- Ba2La2Nd2Mg3HfTa2O18 in P21/c, monoclinic: r²SCAN ρ 7.39 g/cm³, energy relative to competing phases 18 meV atom⁻¹